Simulation summary

Li2TiO3 (lithium metatitanate) in C2/m was studied in r2SCAN, with polar phonons by Feynman's polaron, where its electron large-polaron effective mass equals 3.401 m₀.